First-principles data

RPBE run on O at the Σ19 (116)[1-10] symmetric tilt grain boundary in bcc W, 1.62 solute atoms per nm² (remark: the same calculation in r2SCAN missed its lab check) finished: segregation energy from its most stable site in bulk W (negative if bound) (most stable site) = -3.33 eV